Calculated properties

r2SCAN gives Cu2Se3 (Fdd2, #43) a g(EF) of 0.35 per eV per atom.

r2SCAN predicts that Pd3CuAl4 (P4/mmm, #123) has a g(EF) of 0.26 per eV per atom.

r2SCAN gives Ta3Ru2Rh (P4/mmm, #123) a g(EF) of 0.62 per eV per atom.

r2SCAN gives KNa2Hg4 (I4/mmm) a g(EF) of 0.37 per eV per atom.

r2SCAN+rVV10 gives TiV2Te6 (P-1, #2) a g(EF) of 0.32 per eV per atom.

r2SCAN+rVV10 gives La4AuSe3 (P2/c, #13) a g(EF) of 0.73 per eV per atom.

r2SCAN gives Pd6Ag5Zn (Cmmm, #65) a g(EF) of 0.39 per eV per atom.

r2SCAN gives La5AuIn4 (P4/mmm) a g(EF) of 0.73 per eV per atom.